HSE06-D3(BJ)//r2SCAN+rVV10 run on amorphous HfO2 with 6.7 OH per nm², tetrakis(dimethylamido)hafnium adsorbed on a full inhibitor layer of butanethiol (bound by BuSH + OH* → C4H9S* + H2O; 3.3 per nm²), less one molecule per cell,, 1.19 nm² cell (remark: not checked against measurements; one patch of a glass that a learned potential made) finished: molecular ΔE_ads (negative for binding) = -0.96 eV
r2SCAN+rVV10 run on clean Mo(110), MoO2Cl2 adsorbed on a full inhibitor layer of aniline (bound by aniline → C6H6N* + ½ H2; 2.6 per nm²), less one molecule per cell,, surface cell area 1.54 nm² (remark: not checked against measurements) finished: molecular ΔE_ads (negative for binding) = -5.66 eV
r2SCAN+rVV10 run on clean Ru(0001), (cyclopentadienyl)tris(dimethylamido)hafnium adsorbed on a full inhibitor layer of acetic acid (bound by AcOH → C2H3O2* + ½ H2; 7.6 per nm²), less one molecule per cell,, surface cell area 1.57 nm² (remark: not checked against measurements) finished: molecular ΔE_ads (negative for binding) = -0.66 eV
rev-vdW-DF2//r2SCAN+rVV10 run on clean W(110), MoCl5 adsorbed on a full inhibitor layer of butyltrihydroxysilane (bound by Si(nBu)(OH)3 → SiC4H11O3* + ½ H2; 5.4 per nm²), less one molecule per cell,, surface cell area 1.48 nm² (remark: not checked against measurements; includes a rearrangement of the surface; the adsorbed precursor is ionized, so this holds only at about one per cell; the reference layer relaxed to a lower form) finished: molecular ΔE_ads (negative for binding) = -2.09 eV
optB88-vdW//r2SCAN+rVV10 run on a-TiO2 (4.1 OH/nm²), tetrakis(dimethylamido)hafnium adsorbed on a full inhibitor layer of bis(dimethylamino)dimethylsilane (bound by SiMe2(NMe2)2 + H* → SiC4H12N* + C2H7N; 2.0 per nm²), surface cell area 1.46 nm² (remark: not checked against measurements; one patch of a glass that a learned potential made) finished: molecular ΔE_ads (negative for binding) = -1.16 eV
rev-vdW-DF2//r2SCAN+rVV10 run on amorphous SiO2 with 4.1 OH per nm², methoxo(methyl)bis(methylcyclopentadienyl)hafnium adsorbed on a full inhibitor layer of bis(dimethylamino)dimethylsilane (bound by SiMe2(NMe2)2 + H* → SiC4H12N* + C2H7N; 2.1 per nm²), less one molecule per cell,, 1.45 nm² cell (remark: not checked against measurements; one patch of a glass that a learned potential made; the reference layer relaxed to a lower form; the slab has a lower form) finished: molecular ΔE_ads (negative for binding) = -0.86 eV
HSE06-D3(BJ)//r2SCAN+rVV10 run on beta-Si3N4 (0001) with 6.0 OH and 6.0 NH groups per nm², H2 adsorbed on a full inhibitor layer of bis(dimethylamino)dimethylsilane (bound by SiMe2(NMe2)2 + H* → SiC4H12N* + C2H7N; 2.0 per nm²), surface cell area 1.50 nm² (remark: r2SCAN+rVV10 missed its lab check on layers' densities and losses; the slab has a lower form) finished: molecular ΔE_ads (negative for binding) = -0.05 eV
r2SCAN+rVV10 run on clean TiN (100) facet, HfCl4 adsorbed, surface cell area 1.16 nm² (remark: not checked against measurements) finished: molecular ΔE_ads (negative for binding) = -3.68 eV
r2SCAN+rVV10 run on amorphous Ta2O5 with 4.7 OH per nm², bis(ethylcyclopentadienyl)ruthenium adsorbed on a full inhibitor layer of bis(dimethylamino)dimethylsilane (bound by SiMe2(NMe2)2 + H* → SiC4H12N* + C2H7N; 3.1 per nm²), less one molecule per cell,, 1.27 nm² cell (remark: not checked against measurements; one patch of a glass that a learned potential made; the slab has a lower form) finished: molecular ΔE_ads (negative for binding) = -0.75 eV
r2SCAN+rVV10 run on a-Al2O3 (7.2 OH/nm²), MoOF4 adsorbed on a full inhibitor layer of acetic acid (bound by AcOH + OH* → C2H3O2* + H2O; 5.4 per nm²), less one molecule per cell,, surface cell area 1.11 nm² (remark: not checked against measurements; a better pose may have been missed; includes a rearrangement of the surface; one patch of a glass that a learned potential made; the reference layer relaxed to a lower form; the slab has a lower form) finished: molecular ΔE_ads (negative for binding) = -1.04 eV
r2SCAN+rVV10 run on hydroxylated (-111) surface of monoclinic ZrO2, with 4.5 bridging OH groups per nm², butanethiol adsorbed, surface cell area 1.33 nm² (remark: not checked against measurements; includes a rearrangement of the surface) finished: molecular ΔE_ads (negative for binding) = -1.14 eV
optB88-vdW//r2SCAN+rVV10 run on bare Cu(111), bis(ethylcyclopentadienyl)ruthenium adsorbed on a full inhibitor layer of diethyl sulfide (bound by Et2S → C4H9S* + ½ H2; 2.7 per nm²), less one molecule per cell,, 1.48 nm² cell (remark: not checked against measurements) finished: molecular ΔE_ads (negative for binding) = -1.18 eV
r2SCAN+rVV10 run on bare CoSi2(111), ending in a Si-Co-Si trilayer, MoO2Cl2 adsorbed, 1.10 nm² cell (remark: not checked against measurements; the adsorbed molecule has a nearly broken bond) finished: molecular ΔE_ads (negative for binding) = -3.43 eV
rev-vdW-DF2//r2SCAN+rVV10 run on bare C54-TiSi2(001), MoCl5 adsorbed on a full inhibitor layer of (dimethylamino)trimethylsilane (bound by SiMe3(NMe2) → SiC3H9* + C2H6N*; 1.3 per nm²), less one molecule per cell,, 1.57 nm² cell (remark: not checked against measurements; the inhibitors move aside, over an unknown barrier; the slab has a lower form) finished: molecular ΔE_ads (negative for binding) = -7.19 eV
RPBE//r2SCAN+rVV10 run on disordered RuO2 layer on Ru(0001), with 3.8 OH per nm² (a model of ruthenium's native oxide), bis(dimethylamino)dimethylsilane adsorbed, 1.57 nm² cell (remark: not checked against measurements; includes a change of the surface's moments; includes a rearrangement of the surface; its electronic state is in doubt; one patch of a glass that a learned potential made) finished: molecular ΔE_ads (negative for binding) = 0.44 eV